{"compound": "Mn₆InGaC₂", "space_group": "No. 123", "system": "+3% biaxial strain parallel to (001), zero out-of-plane strain", "method": "AM05", "D(E) averaged from about 0.2 eV below to about 0.2 eV above EF [states/eV per atom]": 0.976, "spin polarization near EF [%]": -32.76, "largest local spin magnetic moment μ_spin [μ_B]": 2.620}
{"compound": "Ta₂WMo₂", "space_group": "No. 107", "system": "(001)-plane biaxial strain: +0.75%", "method": "EAM (force field)", "average volume per atom [Å³/atom]": 16.7}
{"compound": "MgCuO2", "space_group": "P-6m2", "method": "DFT (LDA)", "D(E) averaged from about 0.2 eV below to about 0.2 eV above EF [states/eV per atom]": 0.455, "⟨vF⟩ [10⁵ m/s]": 2.842}
{"compound": "AlB₅N₆", "space_group": "No. 8", "system": "(100)-plane biaxial strain: -2.4%", "method": "GFN1-xTB (tight binding)", "average volume per atom [Å³/atom]": 6.5}
{"compound": "Fe₃Ni₂", "space_group": "No. 123", "method": "WC", "D(E) averaged from about 0.2 eV below to about 0.2 eV above EF [states/eV per atom]": 0.709, "spin polarization near EF [%]": -31.86, "largest local spin magnetic moment μ_spin [μ_B]": 2.633, "experimental value": "Fe0.6Ni0.4 (alloy, Fm-3m): ordered moment 2.44 μB (polycrystal, for Fe, 298 K, disordered, neutron scattering)"}
{"compound": "BaTaO3", "space_group": "Pm-3m", "method": "MS2", "calculated E_gap [eV]": 0.00}
{"compound": "Ga₈P₇Sb", "space_group": "No. 8", "system": "uniaxially strained by +3% along [010]", "method": "GLLB-SC", "hole effective mass (harmonic mean over directions) [m0]": 0.244}
{"compound": "InN", "system": "+1.6% biaxial strain parallel to (0001), zero out-of-plane strain", "method": "GFN1-xTB (tight binding)", "E_strained − E_unstrained [meV atom⁻¹]": 4.690, "average in-plane stress (σxx + σyy)/2 (tensile > 0) [GPa]": 2.600}
{"compound": "VS₂", "system": "isolated sheet, constrained to the MoS₂ lattice", "method": "DFT (PBEsol)", "WF [eV]": 5.94}
{"compound": "YIn2N3", "space_group": "Immm", "method": "DFT (PBE)", "remark": "doubtful: the gap is so narrow that the bands may be inverted", "hole effective mass (harmonic mean over directions) [m0]": 0.461}
{"compound": "Sr₂MgWO₆", "space_group": "No. 87", "method": "PBEsol0", "calculated smallest valence-to-conduction band gap at the same k-point [eV]": 5.064, "experimental value": "optical gap 3.6 eV (onset of absorption, approximate)"}
{"compound": "Ti₂Sn₃O₁₀", "space_group": "No. 35", "method": "rigid-ion Morse (force field)", "average volume per atom [Å³/atom]": 11.4}
{"compound": "ZrW₂VSi₄", "space_group": "No. 6", "method": "SevenNet-l3i5 (machine-learned potential)", "enthalpy of formation [eV atom⁻¹]": -0.35}
{"compound": "TiSe2", "system": "sheet, -1.5% biaxial strain in its plane", "method": "vdW-DF-cx", "lowest optical-branch frequency at the BZ center (negative for an imaginary mode) [cm⁻¹]": 118.5}
{"compound": "SnSi2O6", "space_group": "C2", "system": "-3% uniaxial strain along [100]", "method": "DFT (PBEsol)", "E_strained − E_unstrained [meV atom⁻¹]": 1.506, "uniaxial stress σ (positive in tension) [GPa]": -1.113}
{"compound": "HfSeTe", "system": "isolated sheet, +1.2% equibiaxial in-plane strain", "method": "SevenNet-0 (machine-learned potential)", "E_strained − E_unstrained [meV atom⁻¹]": 1.706, "mean in-plane 2D stress (positive = tensile) [N/m]": 0.511}